Simulation summary

cubic Ti3Ag in Pm-3m was studied in r2SCAN+rVV10, where its mass density equals 6.08 g/cm³, its atomisation energy per atom equals 4.38 eV atom⁻¹ and its total DOS at the Fermi energy equals 1.217 per eV per atom.